First-principles data

ScSi/GaN(10-10) metal-semiconductor junction by r2SCAN meta-GGA → interfacial energy 0.33 J m⁻²
Zr3Au on N-terminated diamond(001) by r2SCAN meta-GGA → interfacial energy 1.52 J m⁻²
ZrMo2/AlP(001) metal-semiconductor junction by r2SCAN meta-GGA → interfacial energy 0.31 J m⁻²
Nb5Si3/InAlAs2(001) metal-semiconductor junction by r2SCAN meta-GGA → interfacial energy 0.93 J m⁻²
Hf5Ge3/ZnO(10-10) metal-semiconductor junction by r2SCAN meta-GGA → interfacial energy -1.32 J m⁻²
Sn/CdZnTe2(110) metal-semiconductor junction by r2SCAN meta-GGA → interfacial energy 0.50 J m⁻²
ScRh3/6H-SiC(000-1) metal-semiconductor junction by r2SCAN meta-GGA → interfacial energy 0.31 J m⁻²
La2Sn5/InP(001) metal-semiconductor junction by r2SCAN meta-GGA → interfacial energy -0.05 J m⁻²
MoIr3/O-terminated diamond(001) metal-semiconductor junction by r2SCAN meta-GGA → interfacial energy 0.40 J m⁻²
BeCu on AlN(10-10) by r2SCAN meta-GGA → interfacial energy 2.12 J m⁻²
TiNi on 4H-SiC(0001) by r2SCAN meta-GGA → interfacial energy 1.06 J m⁻²
MoNi3 on AlN(0001) by r2SCAN meta-GGA → interfacial energy 2.67 J m⁻²
Sc3RuC4/6H-SiC(0001) metal-semiconductor junction by r2SCAN meta-GGA → interfacial energy 1.58 J m⁻²
ScRh on diamond(001) by r2SCAN meta-GGA → interfacial energy 3.52 J m⁻²
TaB2/α-Ga2O3(0001) metal-semiconductor junction by r2SCAN meta-GGA → interfacial energy 0.78 J m⁻²
ScPt on 6H-SiC(0001) by r2SCAN meta-GGA → interfacial energy 1.62 J m⁻²
Rh2Si/AlGaSb2(110) metal-semiconductor junction by r2SCAN meta-GGA → interfacial energy 0.43 J m⁻²
Sc5Si3 on 4H-SiC(000-1) by r2SCAN meta-GGA → interfacial energy 1.34 J m⁻²
TiS on Ge(001) by r2SCAN meta-GGA → interfacial energy 1.00 J m⁻²
PdGa/Si(111) metal-semiconductor junction by r2SCAN meta-GGA → interfacial energy 0.56 J m⁻²
Ru2Si/3C-SiC(001) metal-semiconductor junction by r2SCAN meta-GGA → interfacial energy 1.53 J m⁻²
MgEr on BAs(001) by r2SCAN meta-GGA → interfacial energy -1.44 J m⁻²
Sc/H-terminated diamond(001) metal-semiconductor junction by r2SCAN meta-GGA → interfacial energy 1.35 J m⁻²
PdBi2 on 3C-SiC(001) by r2SCAN meta-GGA → interfacial energy 1.33 J m⁻²